First-principles data

formula, space group, system, theory, result
Ag3AuCu2Sn2, Amm2, -, MACE-MPA-0 (machine-learned potential), volume per atom 18.0 Å³ per atom
tetragonal CdHgS4Sn, I-4, -, GLLB-SC, calculated band-gap energy 2.09 eV
gallium(III) antimonide-I, -, -, DFT-PBE, volume per atom 30.0 Å³ per atom
GeSi3, P-4m2, -1.5% biaxial strain in the (001) plane, DFT-PBEsol, volume per atom 20.4 Å³ per atom